DFT results

Crystal & System & Functional & Remark & d_avg of the bonds involved in the stretching mode [Å] \\
\hline
α-cristobalite SiO₂(101) with a single-silanol density of 4.9 nm⁻² & band of the Si-O stretch of OH bonded to Ru and Si (one mode per cell) at the reacting site after the step O-Ru(C5H5)(CO)2* + H2O → O-Ru(OH)(CO)2* + CpH (earlier: RuCpEt(CO)2 binds at O-H and loses Et as C2H6), in-plane cell area of 1.6 nm² & rev-vdW-DF2 & the product may have lower forms & 1.690 \\